Relaxed structures from a DFT study of these cases:
- a 2-atom Re cluster on bare rutile TiO2(110)
- a single Re adatom on bare rutile TiO2(110)
- a 3-atom Re cluster on bare rutile TiO2(110)
- a 4-atom Re cluster on bare rutile TiO2(110)
- a 5-atom Re cluster on bare rutile TiO2(110)
- a 6-atom Re cluster on bare rutile TiO2(110)

They can include metastable forms and reference structures, such as a clean host or a free molecule. Learned potentials proposed many of the starting structures, and made any amorphous part.

A slab (H12O78Re4Ti36, net moment 0.8 μB), relaxed in r2SCAN+rVV10 with the first 54 atoms held:
130
Lattice="10.9719 0 0 3.3121 10.4601 0 0 0 28.6" pbc="T T F"
H 0.693 0.504 2
H 3.074 2.247 2
H 5.455 3.991 2
H 7.836 5.734 2
H 10.216 7.477 2
H 12.597 9.221 2
H 6.2 1.511 2.433
O 2.484 1.582 2.391
O 4.865 3.325 2.391
H 8.581 3.255 2.433
H 10.962 4.998 2.433
O 7.245 5.068 2.391
H 2.371 6.741 2.433
O 9.626 6.812 2.391
H 4.751 8.485 2.433
O 12.007 8.555 2.391
H 7.132 10.228 2.433
O 3.415 10.298 2.391
O 6.676 0.872 3.001
O 9.057 2.615 3.001
O 11.438 4.358 3.001
O 2.846 6.102 3.001
O 5.227 7.845 3.001
O 7.608 9.588 3.001
Ti 0 0 4.27
Ti 5.486 0 4.27
O 9.032 0.152 4.27
O 4.321 1.591 4.27
Ti 2.381 1.743 4.27
Ti 7.867 1.743 4.27
O 11.413 1.895 4.27
O 6.701 3.335 4.27
Ti 4.761 3.487 4.27
Ti 10.247 3.487 4.27
O 2.821 3.639 4.27
O 9.082 5.078 4.27
Ti 1.656 5.23 4.27
Ti 7.142 5.23 4.27
O 5.202 5.382 4.27
O 11.463 6.822 4.27
Ti 4.037 6.973 4.27
Ti 9.523 6.973 4.27
O 7.583 7.125 4.27
O 2.871 8.565 4.27
Ti 6.417 8.717 4.27
Ti 11.903 8.717 4.27
O 9.964 8.869 4.27
O 5.252 10.308 4.27
O 6.676 0.872 5.538
O 9.057 2.615 5.538
O 11.438 4.358 5.538
O 2.846 6.102 5.538
O 5.227 7.845 5.538
O 7.608 9.588 5.538
O 2.414 1.716 6.314
O 4.79 3.453 6.302
O 7.192 5.21 6.3
O 9.523 6.93 6.281
O 11.95 8.692 6.285
O 3.353 10.437 6.309
Ti 10.666 7.789 7.426
Ti 13.102 9.549 7.44
O 8.645 0.685 7.516
Ti 1.219 0.862 7.473
O 11.036 2.429 7.514
Ti 3.627 2.622 7.453
O 2.43 4.175 7.521
Ti 11.464 4.343 7.548
Ti 6.039 4.388 7.48
O 4.799 5.931 7.496
Ti 5.247 7.813 7.536
O 9.562 9.416 7.527
O 4.756 1.026 7.587
Ti 9.078 2.574 7.565
O 7.141 2.752 7.607
O 9.519 4.477 7.587
Ti 2.87 6.072 7.644
Ti 8.345 6.074 7.632
O 11.902 6.235 7.573
O 7.194 7.688 7.56
O 3.304 7.99 7.584
Ti 7.621 9.581 7.609
O 5.673 9.732 7.569
Ti 6.696 0.843 7.653
O 7.058 5.261 8.803
O 9.592 6.994 8.759
O 11.937 8.746 8.814
O 0.017 0.012 8.871
O 2.39 1.725 8.879
O 4.712 3.506 8.857
O 5.257 7.78 9.533
O 6.727 0.77 9.572
O 9.173 2.447 9.554
O 11.557 4.233 9.55
O 2.931 6.014 9.571
O 7.596 9.616 9.579
O 9.158 4.993 10.34
Ti 4.794 3.387 10.638
Ti 11.934 8.731 10.587
Ti 10.981 0.034 10.653
Ti 2.407 1.696 10.662
O 6.664 3.218 10.74
Ti 10.249 3.49 10.661
Ti 9.706 6.832 10.71
Ti 7.244 5.119 10.814
O 11.626 6.879 10.845
O 7.747 7.153 10.782
Ti 6.353 8.671 10.756
O 10.086 8.823 10.906
O 4.3 1.533 11.025
Ti 7.797 1.629 10.965
Ti 1.762 5.161 11.009
Ti 3.968 6.977 10.974
O 2.918 8.597 10.969
O 5.258 10.279 11.01
Ti 8.821 10.318 11.039
O 9.115 0.118 11.059
O 11.467 1.844 11.061
O 2.833 3.525 11.064
O 5.162 5.18 11.243
O 6.675 0.816 12.106
O 11.305 4.578 12.125
O 2.851 6.09 12.127
O 5.336 7.657 12.06
O 8.847 2.832 12.172
O 7.788 9.222 12.204
Re 8.078 7.276 12.842
Re 6.287 5.784 12.956
Re 8.222 4.416 13.141
Re 9.998 5.835 13.081

A slab (H12O78Re4Ti36, net moment 2.7 μB), relaxed in r2SCAN+rVV10 with the first 54 atoms held:
130
Lattice="10.9719 0 0 3.3121 10.4601 0 0 0 28.6" pbc="T T F"
H 0.693 0.504 2
H 3.074 2.247 2
H 5.455 3.991 2
H 7.836 5.734 2
H 10.216 7.477 2
H 12.597 9.221 2
H 6.2 1.511 2.433
O 2.484 1.582 2.391
O 4.865 3.325 2.391
H 8.581 3.255 2.433
H 10.962 4.998 2.433
O 7.245 5.068 2.391
H 2.371 6.741 2.433
O 9.626 6.812 2.391
H 4.751 8.485 2.433
O 12.007 8.555 2.391
H 7.132 10.228 2.433
O 3.415 10.298 2.391
O 6.676 0.872 3.001
O 9.057 2.615 3.001
O 11.438 4.358 3.001
O 2.846 6.102 3.001
O 5.227 7.845 3.001
O 7.608 9.588 3.001
Ti 0 0 4.27
Ti 5.486 0 4.27
O 9.032 0.152 4.27
O 4.321 1.591 4.27
Ti 2.381 1.743 4.27
Ti 7.867 1.743 4.27
O 11.413 1.895 4.27
O 6.701 3.335 4.27
Ti 4.761 3.487 4.27
Ti 10.247 3.487 4.27
O 2.821 3.639 4.27
O 9.082 5.078 4.27
Ti 1.656 5.23 4.27
Ti 7.142 5.23 4.27
O 5.202 5.382 4.27
O 11.463 6.822 4.27
Ti 4.037 6.973 4.27
Ti 9.523 6.973 4.27
O 7.583 7.125 4.27
O 2.871 8.565 4.27
Ti 6.417 8.717 4.27
Ti 11.903 8.717 4.27
O 9.964 8.869 4.27
O 5.252 10.308 4.27
O 6.676 0.872 5.538
O 9.057 2.615 5.538
O 11.438 4.358 5.538
O 2.846 6.102 5.538
O 5.227 7.845 5.538
O 7.608 9.588 5.538
O 2.409 1.714 6.304
O 4.789 3.46 6.313
O 7.173 5.207 6.313
O 9.556 6.934 6.298
O 11.954 8.713 6.291
O 3.326 10.414 6.302
Ti 10.799 7.882 7.449
Ti 1.144 0.808 7.473
O 11.016 2.449 7.512
Ti 3.561 2.573 7.451
O 2.436 4.173 7.515
Ti 5.976 4.342 7.463
O 4.819 5.909 7.531
Ti 2.855 6.077 7.535
Ti 8.391 6.105 7.455
O 7.207 7.667 7.501
Ti 5.265 7.831 7.531
O 9.573 9.425 7.528
O 8.621 0.705 7.567
Ti 6.679 0.863 7.566
O 4.728 1.009 7.573
Ti 9.088 2.609 7.57
O 7.132 2.771 7.556
O 9.521 4.513 7.591
O 11.894 6.227 7.58
O 3.323 7.973 7.606
Ti 13.11 9.587 7.642
O 5.686 9.725 7.598
Ti 11.471 4.329 7.681
Ti 7.638 9.559 7.672
O 10.981 0.08 8.809
O 11.886 8.652 8.783
O 2.378 1.795 8.865
O 4.792 3.463 8.87
O 7.164 5.213 8.868
O 9.483 7.001 8.859
O 6.623 0.899 9.533
O 9.106 2.626 9.545
O 2.903 5.929 9.52
O 5.423 7.719 9.51
O 11.515 4.244 9.597
O 7.693 9.512 9.586
O 3.025 8.468 10.435
O 8.921 0.026 10.614
Ti 2.421 1.745 10.646
Ti 4.838 3.408 10.647
Ti 7.202 5.166 10.647
Ti 4.176 6.827 10.567
Ti 9.496 6.992 10.641
Ti 7.918 1.678 10.669
Ti 12.065 8.425 10.734
O 5.355 10.337 10.838
Ti 3.407 10.363 10.799
O 11.369 6.667 10.855
O 4.343 1.583 11.012
O 6.745 3.316 10.987
Ti 10.351 3.554 11.008
O 9.088 5.06 11.007
O 5.276 5.288 11.007
Ti 6.417 8.681 11.042
Ti 8.767 10.385 11.001
O 2.954 3.614 11.076
Ti 1.755 5.211 11.076
O 7.59 7.019 11.076
O 10.012 8.761 11.123
O 0.605 1.877 11.223
O 2.807 6.431 12.036
O 4.99 7.961 12.039
O 6.807 0.76 12.102
O 9.238 2.404 12.111
O 11.499 4.373 12.147
O 7.607 9.556 12.121
Re 3.003 8.549 12.628
Re 11.563 9.908 12.637
Re 10.29 0.896 12.922
Re 13.092 9.632 14.443

A slab (H12O78Re4Ti36, net moment 2.7 μB), relaxed in r2SCAN+rVV10 with the first 54 atoms held:
130
Lattice="10.9719 0 0 3.3121 10.4601 0 0 0 28.6" pbc="T T F"
H 0.693 0.504 2
H 3.074 2.247 2
H 5.455 3.991 2
H 7.836 5.734 2
H 10.216 7.477 2
H 12.597 9.221 2
H 6.2 1.511 2.433
O 2.484 1.582 2.391
O 4.865 3.325 2.391
H 8.581 3.255 2.433
H 10.962 4.998 2.433
O 7.245 5.068 2.391
H 2.371 6.741 2.433
O 9.626 6.812 2.391
H 4.751 8.485 2.433
O 12.007 8.555 2.391
H 7.132 10.228 2.433
O 3.415 10.298 2.391
O 6.676 0.872 3.001
O 9.057 2.615 3.001
O 11.438 4.358 3.001
O 2.846 6.102 3.001
O 5.227 7.845 3.001
O 7.608 9.588 3.001
Ti 0 0 4.27
Ti 5.486 0 4.27
O 9.032 0.152 4.27
O 4.321 1.591 4.27
Ti 2.381 1.743 4.27
Ti 7.867 1.743 4.27
O 11.413 1.895 4.27
O 6.701 3.335 4.27
Ti 4.761 3.487 4.27
Ti 10.247 3.487 4.27
O 2.821 3.639 4.27
O 9.082 5.078 4.27
Ti 1.656 5.23 4.27
Ti 7.142 5.23 4.27
O 5.202 5.382 4.27
O 11.463 6.822 4.27
Ti 4.037 6.973 4.27
Ti 9.523 6.973 4.27
O 7.583 7.125 4.27
O 2.871 8.565 4.27
Ti 6.417 8.717 4.27
Ti 11.903 8.717 4.27
O 9.964 8.869 4.27
O 5.252 10.308 4.27
O 6.676 0.872 5.538
O 9.057 2.615 5.538
O 11.438 4.358 5.538
O 2.846 6.102 5.538
O 5.227 7.845 5.538
O 7.608 9.588 5.538
O 2.419 1.718 6.3
O 4.787 3.462 6.315
O 7.171 5.209 6.315
O 9.55 6.939 6.3
O 11.961 8.711 6.296
O 3.316 10.415 6.296
Ti 1.148 0.809 7.447
Ti 10.8 7.88 7.446
O 11.014 2.446 7.516
Ti 3.571 2.568 7.459
O 2.431 4.171 7.512
Ti 5.977 4.34 7.465
O 4.821 5.913 7.532
Ti 2.857 6.07 7.538
Ti 8.391 6.1 7.459
O 7.203 7.665 7.511
Ti 5.265 7.831 7.537
O 9.569 9.422 7.515
O 8.629 0.712 7.57
Ti 6.687 0.855 7.571
O 4.728 1.01 7.579
Ti 9.082 2.612 7.572
O 7.124 2.767 7.553
O 9.523 4.521 7.578
O 11.893 6.231 7.583
O 3.314 7.971 7.609
O 5.696 9.727 7.583
Ti 11.472 4.328 7.666
Ti 7.637 9.556 7.666
Ti 13.113 9.578 7.658
O 0.065 0.044 8.788
O 11.854 8.679 8.788
O 2.378 1.797 8.867
O 4.788 3.465 8.869
O 7.167 5.207 8.869
O 9.485 7.002 8.867
O 6.625 0.869 9.535
O 9.084 2.672 9.534
O 2.906 5.908 9.517
O 5.404 7.737 9.517
O 11.498 4.251 9.595
O 7.702 9.505 9.596
O 2.973 8.437 10.429
O 9.065 0.123 10.499
Ti 7.952 1.637 10.647
Ti 2.403 1.766 10.647
Ti 4.835 3.411 10.65
Ti 7.204 5.145 10.65
Ti 4.159 6.819 10.572
Ti 9.507 6.966 10.647
O 11.397 6.719 10.847
Ti 12.009 8.544 10.763
Ti 3.459 10.313 10.763
O 5.382 10.349 10.848
O 4.336 1.586 11.015
O 6.731 3.306 10.982
Ti 10.352 3.534 10.999
O 9.094 5.07 11.015
O 5.277 5.291 11.004
Ti 8.732 10.384 10.998
O 2.941 3.614 11.078
Ti 1.731 5.228 11.06
O 7.581 7.012 11.077
Ti 6.409 8.653 11.06
O 11.532 1.851 11.191
O 9.979 8.749 11.193
O 2.814 6.407 12.039
O 4.956 7.975 12.038
O 6.841 0.707 12.101
O 9.173 2.418 12.1
O 11.485 4.374 12.134
O 7.59 9.556 12.134
Re 2.914 8.515 12.611
Re 10.123 0.817 12.831
Re 11.387 9.777 12.835
Re 13.092 9.601 14.461

A slab (H12O78Re4Ti36, net moment 1.1 μB), relaxed in r2SCAN+rVV10 with the first 54 atoms held:
130
Lattice="10.9719 0 0 3.3121 10.4601 0 0 0 28.6" pbc="T T F"
H 0.693 0.504 2
H 3.074 2.247 2
H 5.455 3.991 2
H 7.836 5.734 2
H 10.216 7.477 2
H 12.597 9.221 2
H 6.2 1.511 2.433
O 2.484 1.582 2.391
O 4.865 3.325 2.391
H 8.581 3.255 2.433
H 10.962 4.998 2.433
O 7.245 5.068 2.391
H 2.371 6.741 2.433
O 9.626 6.812 2.391
H 4.751 8.485 2.433
O 12.007 8.555 2.391
H 7.132 10.228 2.433
O 3.415 10.298 2.391
O 6.676 0.872 3.001
O 9.057 2.615 3.001
O 11.438 4.358 3.001
O 2.846 6.102 3.001
O 5.227 7.845 3.001
O 7.608 9.588 3.001
Ti 0 0 4.27
Ti 5.486 0 4.27
O 9.032 0.152 4.27
O 4.321 1.591 4.27
Ti 2.381 1.743 4.27
Ti 7.867 1.743 4.27
O 11.413 1.895 4.27
O 6.701 3.335 4.27
Ti 4.761 3.487 4.27
Ti 10.247 3.487 4.27
O 2.821 3.639 4.27
O 9.082 5.078 4.27
Ti 1.656 5.23 4.27
Ti 7.142 5.23 4.27
O 5.202 5.382 4.27
O 11.463 6.822 4.27
Ti 4.037 6.973 4.27
Ti 9.523 6.973 4.27
O 7.583 7.125 4.27
O 2.871 8.565 4.27
Ti 6.417 8.717 4.27
Ti 11.903 8.717 4.27
O 9.964 8.869 4.27
O 5.252 10.308 4.27
O 6.676 0.872 5.538
O 9.057 2.615 5.538
O 11.438 4.358 5.538
O 2.846 6.102 5.538
O 5.227 7.845 5.538
O 7.608 9.588 5.538
O 0.039 0.008 6.3
O 2.402 1.731 6.321
O 4.756 3.463 6.301
O 7.166 5.227 6.296
O 9.54 6.964 6.302
O 11.914 8.703 6.297
Ti 5.939 4.327 7.391
Ti 13.143 9.603 7.39
O 8.642 0.696 7.548
O 7.12 2.77 7.542
O 4.811 5.925 7.548
Ti 8.355 6.099 7.474
Ti 10.724 7.834 7.474
O 3.293 8.003 7.542
Ti 7.619 9.581 7.549
Ti 1.262 0.915 7.573
Ti 6.692 0.867 7.628
O 4.741 1.015 7.574
O 11.009 2.445 7.575
Ti 3.523 2.571 7.573
Ti 9.071 2.606 7.605
O 2.429 4.197 7.576
O 9.49 4.514 7.552
Ti 2.86 6.093 7.605
O 11.886 6.27 7.552
O 7.194 7.674 7.554
Ti 5.235 7.835 7.628
O 9.568 9.412 7.554
O 5.684 9.741 7.574
Ti 11.444 4.359 7.655
O 4.824 3.464 8.826
O 7.151 5.232 8.847
O 9.543 6.958 8.838
O 11.911 8.718 8.847
O 3.328 10.403 8.826
O 2.38 1.757 8.869
O 6.7 0.866 9.545
O 9.043 2.608 9.539
O 11.411 4.404 9.533
O 2.867 6.12 9.539
O 5.236 7.828 9.545
O 7.633 9.564 9.571
Ti 4.828 3.422 10.596
Ti 7.118 5.23 10.611
Ti 9.684 6.765 10.647
Ti 11.921 8.748 10.612
Ti 3.365 10.385 10.596
Ti 6.437 8.72 10.84
Ti 8.799 10.45 10.839
O 9.081 0.097 10.948
Ti 7.963 1.771 10.92
O 11.327 1.804 10.86
O 2.945 3.701 10.861
O 5.251 5.327 10.947
Ti 3.992 6.897 10.919
O 4.304 1.622 10.96
Ti 2.216 1.98 11.036
O 6.716 3.371 10.963
Ti 10.259 3.466 10.985
O 9.043 5.049 11.001
Ti 1.683 5.221 10.985
O 11.513 6.858 11.001
O 7.682 7.094 10.989
O 2.844 8.57 10.963
O 9.974 8.772 10.989
O 5.239 10.341 10.959
O 11.53 4.243 12.048
O 9.085 2.602 12.074
O 2.861 6.078 12.074
O 6.834 0.93 12.226
O 5.135 7.72 12.226
Re 8.479 8.41 12.658
Re 3.518 0.201 12.782
O 2.386 1.75 12.834
Re 5.712 0.051 13.473
Re 6.311 8.524 13.473

A slab (H12O78Re4Ti36, net moment 0.9 μB), relaxed in PBEsol with the first 54 atoms held:
130
Lattice="10.9719 0 0 3.3121 10.4601 0 0 0 28.6" pbc="T T F"
H 0.693 0.504 2
H 3.074 2.247 2
H 5.455 3.991 2
H 7.836 5.734 2
H 10.216 7.477 2
H 12.597 9.221 2
H 6.2 1.511 2.433
O 2.484 1.582 2.391
O 4.865 3.325 2.391
H 8.581 3.255 2.433
H 10.962 4.998 2.433
O 7.245 5.068 2.391
H 2.371 6.741 2.433
O 9.626 6.812 2.391
H 4.751 8.485 2.433
O 12.007 8.555 2.391
H 7.132 10.228 2.433
O 3.415 10.298 2.391
O 6.676 0.872 3.001
O 9.057 2.615 3.001
O 11.438 4.358 3.001
O 2.846 6.102 3.001
O 5.227 7.845 3.001
O 7.608 9.588 3.001
Ti 0 0 4.27
Ti 5.486 0 4.27
O 9.032 0.152 4.27
O 4.321 1.591 4.27
Ti 2.381 1.743 4.27
Ti 7.867 1.743 4.27
O 11.413 1.895 4.27
O 6.701 3.335 4.27
Ti 4.761 3.487 4.27
Ti 10.247 3.487 4.27
O 2.821 3.639 4.27
O 9.082 5.078 4.27
Ti 1.656 5.23 4.27
Ti 7.142 5.23 4.27
O 5.202 5.382 4.27
O 11.463 6.822 4.27
Ti 4.037 6.973 4.27
Ti 9.523 6.973 4.27
O 7.583 7.125 4.27
O 2.871 8.565 4.27
Ti 6.417 8.717 4.27
Ti 11.903 8.717 4.27
O 9.964 8.869 4.27
O 5.252 10.308 4.27
O 6.676 0.872 5.538
O 9.057 2.615 5.538
O 11.438 4.358 5.538
O 2.846 6.102 5.538
O 5.227 7.845 5.538
O 7.608 9.588 5.538
O 2.413 1.72 6.319
O 4.787 3.455 6.306
O 7.195 5.216 6.302
O 9.513 6.93 6.282
O 11.954 8.697 6.288
O 3.353 10.442 6.314
Ti 10.662 7.795 7.415
Ti 13.106 9.549 7.445
O 8.642 0.688 7.523
Ti 1.222 0.864 7.475
O 11.035 2.433 7.519
Ti 3.63 2.626 7.46
O 2.428 4.179 7.528
Ti 11.464 4.347 7.541
Ti 6.04 4.389 7.476
O 4.798 5.933 7.498
Ti 5.249 7.811 7.526
O 9.56 9.419 7.528
Ti 6.694 0.847 7.642
O 4.756 1.03 7.587
Ti 9.081 2.572 7.571
O 7.139 2.753 7.607
O 9.518 4.479 7.587
Ti 2.867 6.075 7.647
Ti 8.347 6.071 7.636
O 11.902 6.237 7.567
O 7.193 7.69 7.57
O 3.304 7.993 7.584
Ti 7.617 9.584 7.618
O 5.671 9.733 7.569
O 7.056 5.256 8.802
O 9.603 6.994 8.752
O 11.936 8.75 8.812
O 0.017 0.017 8.872
O 2.39 1.725 8.881
O 4.711 3.509 8.861
O 5.246 7.779 9.536
O 6.717 0.77 9.579
O 9.172 2.452 9.56
O 11.552 4.24 9.555
O 2.929 6.02 9.576
O 7.592 9.633 9.585
O 9.154 4.997 10.329
Ti 4.789 3.392 10.645
Ti 11.93 8.745 10.586
Ti 10.981 0.048 10.655
Ti 2.409 1.695 10.664
O 6.664 3.222 10.747
Ti 10.252 3.499 10.657
Ti 9.723 6.832 10.693
O 7.751 7.168 10.744
Ti 6.337 8.667 10.743
Ti 7.25 5.122 10.803
O 11.637 6.891 10.849
O 10.083 8.824 10.904
O 4.302 1.538 11.039
Ti 7.787 1.628 10.962
Ti 1.768 5.166 11.006
Ti 3.953 6.994 10.979
O 2.917 8.607 10.981
O 5.256 10.281 11.016
Ti 8.825 10.326 11.027
O 9.114 0.127 11.065
O 11.469 1.852 11.067
O 2.827 3.528 11.067
O 5.16 5.173 11.277
O 6.673 0.813 12.107
O 11.3 4.596 12.134
O 2.848 6.094 12.13
O 5.335 7.658 12.064
O 8.827 2.837 12.193
O 7.815 9.196 12.235
Re 8.082 7.284 12.762
Re 6.283 5.81 12.931
Re 8.223 4.422 13.124
Re 10.005 5.828 13.065

A slab (H12O78Re4Ti36, net moment 0.9 μB), relaxed in rev-vdW-DF2 with the first 54 atoms held:
130
Lattice="10.9719 0 0 3.3121 10.4601 0 0 0 28.6" pbc="T T F"
H 0.693 0.504 2
H 3.074 2.247 2
H 5.455 3.991 2
H 7.836 5.734 2
H 10.216 7.477 2
H 12.597 9.221 2
H 6.2 1.511 2.433
O 2.484 1.582 2.391
O 4.865 3.325 2.391
H 8.581 3.255 2.433
H 10.962 4.998 2.433
O 7.245 5.068 2.391
H 2.371 6.741 2.433
O 9.626 6.812 2.391
H 4.751 8.485 2.433
O 12.007 8.555 2.391
H 7.132 10.228 2.433
O 3.415 10.298 2.391
O 6.676 0.872 3.001
O 9.057 2.615 3.001
O 11.438 4.358 3.001
O 2.846 6.102 3.001
O 5.227 7.845 3.001
O 7.608 9.588 3.001
Ti 0 0 4.27
Ti 5.486 0 4.27
O 9.032 0.152 4.27
O 4.321 1.591 4.27
Ti 2.381 1.743 4.27
Ti 7.867 1.743 4.27
O 11.413 1.895 4.27
O 6.701 3.335 4.27
Ti 4.761 3.487 4.27
Ti 10.247 3.487 4.27
O 2.821 3.639 4.27
O 9.082 5.078 4.27
Ti 1.656 5.23 4.27
Ti 7.142 5.23 4.27
O 5.202 5.382 4.27
O 11.463 6.822 4.27
Ti 4.037 6.973 4.27
Ti 9.523 6.973 4.27
O 7.583 7.125 4.27
O 2.871 8.565 4.27
Ti 6.417 8.717 4.27
Ti 11.903 8.717 4.27
O 9.964 8.869 4.27
O 5.252 10.308 4.27
O 6.676 0.872 5.538
O 9.057 2.615 5.538
O 11.438 4.358 5.538
O 2.846 6.102 5.538
O 5.227 7.845 5.538
O 7.608 9.588 5.538
O 2.417 1.711 6.33
O 4.795 3.45 6.318
O 7.196 5.207 6.317
O 9.523 6.926 6.297
O 11.954 8.687 6.299
O 3.358 10.434 6.324
Ti 10.668 7.786 7.447
O 8.647 0.682 7.535
Ti 1.224 0.86 7.499
O 11.038 2.428 7.533
Ti 3.633 2.621 7.475
O 2.432 4.171 7.541
Ti 6.045 4.385 7.507
O 4.802 5.927 7.515
Ti 5.25 7.81 7.538
O 9.565 9.412 7.549
Ti 13.105 9.546 7.461
O 4.759 1.026 7.617
Ti 9.082 2.571 7.589
O 7.14 2.75 7.638
Ti 11.467 4.344 7.557
O 9.519 4.477 7.614
O 11.905 6.235 7.601
O 7.196 7.684 7.582
O 3.305 7.988 7.612
Ti 7.624 9.58 7.646
O 5.673 9.728 7.597
Ti 6.7 0.84 7.691
Ti 2.876 6.068 7.695
Ti 8.347 6.072 7.658
O 7.062 5.258 8.845
O 9.595 6.991 8.796
O 11.936 8.751 8.846
O 0.019 0.012 8.908
O 2.391 1.723 8.917
O 4.71 3.508 8.895
O 6.732 0.762 9.621
O 9.179 2.439 9.59
O 11.564 4.225 9.589
O 2.942 6.002 9.616
O 5.255 7.765 9.572
O 7.604 9.616 9.623
O 9.161 4.986 10.403
Ti 11.935 8.734 10.627
Ti 0.017 0.028 10.699
Ti 2.412 1.687 10.709
Ti 4.794 3.387 10.684
Ti 10.27 3.471 10.694
O 6.673 3.216 10.785
Ti 9.72 6.82 10.752
O 7.748 7.155 10.821
Ti 6.345 8.651 10.782
Ti 7.251 5.112 10.866
O 11.641 6.873 10.876
Ti 7.801 1.619 11.024
Ti 3.97 6.973 11.036
O 2.922 8.592 11.02
O 10.086 8.814 10.965
O 9.119 0.117 11.123
O 4.311 1.526 11.081
O 11.471 1.843 11.127
O 2.835 3.52 11.126
Ti 1.765 5.155 11.07
O 5.265 10.271 11.064
Ti 8.821 10.318 11.097
O 5.165 5.173 11.322
O 5.338 7.661 12.124
O 6.679 0.812 12.178
O 8.844 2.827 12.249
O 11.3 4.58 12.192
O 2.848 6.089 12.2
O 7.812 9.207 12.303
Re 8.085 7.283 12.868
Re 6.285 5.787 13.026
Re 8.234 4.407 13.214
Re 10.016 5.835 13.161

A slab (H12O78Re4Ti36, net moment 2.9 μB), relaxed in PBEsol with the first 54 atoms held:
130
Lattice="10.9719 0 0 3.3121 10.4601 0 0 0 28.6" pbc="T T F"
H 0.693 0.504 2
H 3.074 2.247 2
H 5.455 3.991 2
H 7.836 5.734 2
H 10.216 7.477 2
H 12.597 9.221 2
H 6.2 1.511 2.433
O 2.484 1.582 2.391
O 4.865 3.325 2.391
H 8.581 3.255 2.433
H 10.962 4.998 2.433
O 7.245 5.068 2.391
H 2.371 6.741 2.433
O 9.626 6.812 2.391
H 4.751 8.485 2.433
O 12.007 8.555 2.391
H 7.132 10.228 2.433
O 3.415 10.298 2.391
O 6.676 0.872 3.001
O 9.057 2.615 3.001
O 11.438 4.358 3.001
O 2.846 6.102 3.001
O 5.227 7.845 3.001
O 7.608 9.588 3.001
Ti 0 0 4.27
Ti 5.486 0 4.27
O 9.032 0.152 4.27
O 4.321 1.591 4.27
Ti 2.381 1.743 4.27
Ti 7.867 1.743 4.27
O 11.413 1.895 4.27
O 6.701 3.335 4.27
Ti 4.761 3.487 4.27
Ti 10.247 3.487 4.27
O 2.821 3.639 4.27
O 9.082 5.078 4.27
Ti 1.656 5.23 4.27
Ti 7.142 5.23 4.27
O 5.202 5.382 4.27
O 11.463 6.822 4.27
Ti 4.037 6.973 4.27
Ti 9.523 6.973 4.27
O 7.583 7.125 4.27
O 2.871 8.565 4.27
Ti 6.417 8.717 4.27
Ti 11.903 8.717 4.27
O 9.964 8.869 4.27
O 5.252 10.308 4.27
O 6.676 0.872 5.538
O 9.057 2.615 5.538
O 11.438 4.358 5.538
O 2.846 6.102 5.538
O 5.227 7.845 5.538
O 7.608 9.588 5.538
O 2.413 1.715 6.309
O 4.789 3.458 6.32
O 7.174 5.207 6.318
O 9.557 6.929 6.301
O 11.958 8.717 6.29
O 3.325 10.41 6.302
Ti 10.795 7.887 7.44
Ti 1.147 0.808 7.463
O 11.018 2.449 7.508
Ti 3.559 2.578 7.462
O 2.437 4.174 7.518
Ti 5.976 4.343 7.464
O 4.819 5.91 7.533
Ti 2.851 6.082 7.532
Ti 8.391 6.105 7.461
O 7.209 7.668 7.501
Ti 5.264 7.828 7.527
O 9.575 9.426 7.529
O 8.62 0.702 7.57
Ti 6.674 0.868 7.571
O 4.728 1.009 7.577
Ti 9.09 2.609 7.574
O 7.134 2.772 7.559
O 9.522 4.512 7.597
O 11.894 6.225 7.579
O 3.325 7.974 7.605
Ti 13.104 9.592 7.641
O 5.687 9.725 7.599
Ti 11.472 4.328 7.681
Ti 7.636 9.559 7.67
O 10.981 0.087 8.803
O 11.888 8.64 8.775
O 2.375 1.8 8.873
O 4.794 3.463 8.873
O 7.163 5.213 8.87
O 9.481 7.005 8.86
O 6.621 0.903 9.54
O 9.116 2.619 9.548
O 2.9 5.925 9.521
O 5.433 7.722 9.509
O 11.518 4.24 9.603
O 7.693 9.513 9.59
O 3.029 8.465 10.405
O 8.897 0.002 10.604
Ti 7.2 5.171 10.649
Ti 4.181 6.829 10.553
Ti 9.494 6.998 10.642
Ti 7.918 1.689 10.67
Ti 2.429 1.757 10.656
Ti 4.844 3.408 10.651
Ti 12.066 8.408 10.716
O 5.362 10.341 10.838
Ti 3.428 10.354 10.766
O 11.361 6.657 10.853
O 4.341 1.584 11.022
O 6.747 3.318 10.995
Ti 10.357 3.571 11.015
O 9.089 5.062 11.013
O 5.276 5.291 11.015
Ti 6.422 8.682 11.035
Ti 8.769 10.378 11.001
O 2.96 3.623 11.086
Ti 1.761 5.216 11.072
O 7.587 7.018 11.086
O 10.022 8.763 11.138
O 0.62 1.87 11.291
O 2.794 6.464 12.032
O 4.971 7.986 12.034
O 6.804 0.763 12.118
O 9.241 2.413 12.114
O 7.609 9.554 12.12
O 11.507 4.383 12.15
Re 2.999 8.551 12.581
Re 11.589 9.952 12.577
Re 10.319 0.916 12.865
Re 13.093 9.669 14.396
